First-principles data

[r2SCAN] intermetallic Sc3Ag2Zn9 (Immm): reflectance trough wavelength = 390 nm, R at the reflectance dip = 43 %
[r2SCAN] NaPd(SO4)2 (C2/m): electron effective mass along the b axis = 0.78 m_0, electron effective mass along the a axis = 5.5 m_0
[r2SCAN] RaB2C2 (I4/mcm): zz component of the C electric-field-gradient tensor in its principal axis system = 2.86 ×10²¹ V/m², asymmetry parameter of the electric field gradient at C = 0.02
[r2SCAN+SOC] cesium mercury platinum chloride Cs2HgPtCl6 (I4/mmm): VB spin splitting = 0.00 meV, valence-band spin-splitting coefficient α = 0.00 eV Å, conduction-band spin splitting = 0.00 meV, conduction-band spin-splitting coefficient α = 0.00 eV Å
[r2SCAN+U] cesium vanadium oxide Cs2V5O13 (I4mm): C11 = 62.7 GPa, C12 = 12.2 GPa, C13 = 6.0 GPa, C33 = 20.6 GPa, C44 = 12.4 GPa, C66 = 26.9 GPa
[r2SCAN] intermetallic Ho2Pt (Pnma): lightness (L*) = 77, CIELAB a* (+ red, − green) = -5, CIELAB b* = 7, chroma C* = 8
[r2SCAN] Sr3Pt4Ga4 (I-43m): imaginary part of the interband dielectric function at 3 eV = 7.9, imaginary part of the interband dielectric function at 5 eV = 6.2
[r2SCAN] intermetallic Ba3Pd2In4 (C2/m): C44 = 20.4 GPa, C55 = 2.6 GPa, C66 = 15.0 GPa, C15 = -5.3 GPa, C25 = 8.2 GPa, C35 = -2.1 GPa